Calculated properties

HSE06 ΔSCF on r²SCAN+rVV10 geometries run on hydroxylated m-ZrO₂(-111) slab with 4.5 bridge-bonded OH per nm² of surface, surface O atom (bonded to 3 Zr, and to Hf of the adsorbate; 1.0 Å below the adsorbate-free surface's top heavy atom; one of 2 alike) beside the adsorbed product of the step O-H* + O-Hf(NEtMe)3* → (O)2Hf(NEtMe)2* + HNEtMe (earlier: Hf(NEtMe)4 binds at O-H and loses NEtMe as HNEtMe), coverage 0.75 per nm² (remark: its lab check passed, but had no case like this; the product may have lower forms) finished: core-level O 1s binding energy (from the vacuum level of the adsorbate-free surface, calibrated to one measured line) = 534.27 eV, core-level O 1s binding-energy shift (relative to the substrate's own line) = -0.36 eV
r²SCAN+rVV10 run on otherwise clean InAs(110) surface, reaction CH3* → CH3(g) (desorption of a radical) at a surface In atom, a neighbouring As bears nothing, 1.57 nm² cell finished: length of the In-C bond before it breaks = 2.17 Å